DFT results

- a Ge dangling bond (backed by two Ge and one Si) near the interface of SiO2 on relaxed Si0.25Ge0.75(001), 0.5 Å into the Si0.25Ge0.75 from interface 2, total charge 0, reaction: Ge• + NH3 → Ge-NH2 + H: r2SCAN+rVV10 + transition-state theory with a kT/h prefactor (remark: one path at one site in one model; the bonds that change differ from those named; the released atom ends up bonded, not free; the reactants have a lower arrangement; not checked against measurements) base-10 logarithm of the zero-point-corrected forward rate in s⁻¹ at 125 °C 3.1, base-10 logarithm of the zero-point-corrected forward rate in s⁻¹ at 400 °C 7.4
- interstitial C near the interface of nitrided SiO2 on the polar faces of 4H-SiC, 5.6 Å into the amorphous SiO2 from interface 2, the C face, (000-1), of 4H-SiC against nitrided SiO2, bonded to 2 O + 1 Si at charge +2, bonded to 1 O + 2 Si at charge -2: DFT-HSE06 (remark: one site in one model; a metastable level; includes a wider rearrangement of the stack; this method missed its lab check) position of the +1/0 charge transition level relative to the valence-band maximum of 4H-SiC 0.68 eV, (+1/0) level below EC of 4H-SiC 2.45 eV, defect level (+1/0) above EV of a-SiO2 3.00 eV, separation between the amorphous SiO2 conduction-band edge and the +1/0 trap level, EC − Et 4.47 eV
- Al diffusion along the Σ5 (210)[001] symmetric tilt grain boundary in fcc Rh: DFT-PBEsol (remark: the same calculation in r2SCAN missed its lab check) Q = E_f + Em along [001] (E_f = 0 if no defect must form) 1.91 eV, Q = E_f + Em along [1-20] (E_f = 0 if no defect must form) 2.47 eV, change in diffusion activation energy from bulk to boundary (direction of lowest activation energy) -1.90 eV, segregation-corrected activation energy difference, Qgb + E_seg − Q_bulk (easiest direction) -2.25 eV
- bilayer of WSiGeN4 (N-Si-N-W-N-Ge-N from the bottom) in AbBcBbA CbBaBbC stacking, sites lettered from the bottom, anions in capitals: HSE06 on r2SCAN+rVV10 geometries (remark: not checked against measurements) computed E_gap 1.7 eV
- RuTi (Pm-3m), Cd migration by the vacancy mechanism, on Ru's site, paired with a vacancy of Ru: RPBE on r2SCAN geometries (remark: not checked against measurements) Eb(solute–vacancy), with Eb > 0 for attraction 0.08 eV
- SiO2(101) (α-cristobalite, 4.9 single silanols/nm²), band of the rock of CH3 bonded to Si (mixed with the antisymmetric Si-C stretch of CH3 bonded to Si; the 2nd highest in wavenumber of 3 such; 2 modes per cell) at the reacting site before the step O-SiMe3* + ZnEt2 → O-ZnEt* + SiMe3Et (earlier: SiMe3(NMe2) binds at O-H and loses NMe2 as HNMe2), 1.6 nm² cell: DFT-PBEsol (remark: such values missed their lab check in r2SCAN+rVV10) intensity-weighted average harmonic wavenumber 740 cm^-1
- TS2 of H2O2-mediated oxidation of the Ge-Sn bond in the GeH2(OH)-SnH3 cluster (GeSn model) in aqueous solution, 3 further explicit waters, etchant at 1 mol/L, multistep oxidation; at this point: Sn-O forms, Ge-Sn breaks and O-O breaks: ωB97M-V/SMD//B3LYP-D4 Ge(central)–Sn(leaving) Wiberg index 0.76, intrinsic atomic orbital (IAO) charge on the Ge center 0.69 e, IAO charge on the leaving Sn 0.53 e
- bond scission of adsorbed SiH2SiH2SiH2 that gives SiH2SiH2* and SiH2* on the Si-terminated (110) surface of Mo5Si3: RPBE//rev-vdW-DF2 (remark: not checked against measurements) ΔE_rxn (species adsorbed separately) 0.21 eV